When undoped Ga2Se3 (β, Cc) is measured, the band gap is 1.98 eV (300 K, indirect, optical absorption). HSE06+D3(BJ) gives Pb substituting for Ga (4-fold site) in Ga2Se3 (C2/m) (1 in 12) a computed maximum gap around the Fermi energy of 1.806 eV and a computed occupied-unoccupied gap of 0.000 eV.